Calculations on one Ta atom on substrate-free monolayer 1H-MoSe2 with a Mo-centred vacancy including three of its first-shell Se atoms (cut from the top face) (where it lands from above, in a periodic sheet of 77 atoms) with HSE06+rVV10 on r2SCAN+rVV10 geometries yield a highest filled level relative to the vacuum (on the atom's side) of -5.61 eV and a lowest empty level relative to the vacuum (on the atom's side) of -4.83 eV.

With HSE06+rVV10 on r2SCAN+rVV10 geometries, we obtain for Cs adatom on a free-standing InSe monolayer containing a single top-layer Se vacancy (where it lands from above, in a periodic sheet of 63 atoms) a highest filled level relative to the vacuum (on the atom's side) of -4.03 eV and a lowest empty level relative to the vacuum (on the atom's side) of -3.35 eV.

Calculations on one Cs atom on free-standing monolayer 1H-WSe2 with a vacancy of one W and all its six Se neighbours (where it lands, in a periodic sheet of 74 atoms) with HSE06+rVV10 on r2SCAN+rVV10 geometries yield a highest filled level relative to the vacuum (on the atom's side) of -5.01 eV and a lowest empty level relative to the vacuum (on the atom's side) of -4.35 eV.